Calculated properties

DFT (r2SCAN) gives the (100) facet of NaAcPb2S4 in I4/mmm (5.9 Å slab) a surface energy of 0.3 J m⁻². hybrid DFT (HSE06) gives the (100) facet of ScNiSi3 in Cmmm (3.8 Å slab) (remark: doubtful: it includes the strain energy of another functional's geometry) a surface energy of 1.6 J m⁻². DFT (r2SCAN) predicts that the (100) surface of AgAl in C2/m (8.2 Å film) has a surface energy of 1.1 J m⁻². r²SCAN+rVV10 gives the (100) facet of CaPt2Ga2 in P4/nmm (8.2 Å slab) a surface energy of 1.4 J m⁻². DFT (PBEsol) predicts that the (100) facet of Pd6CuZn2 in Fmmm (6.0 Å slab) has a surface energy of 1.8 J m⁻². hybrid DFT (HSE06) predicts that the (10-10) facet of Zr3RuRh2 in P-3m1 (11.9 Å slab) (remark: doubtful: it includes the strain energy of another functional's geometry) has a surface energy of 1.7 J m⁻². DFT (r2SCAN) predicts that the (001) surface of Ba2IrO3 in Immm (13.3 Å film) has a surface energy of 0.5 J m⁻². DFT (PBEsol) gives the (110) facet of AgIn4 in I4/mmm (9.3 Å slab) a surface energy of 0.5 J m⁻².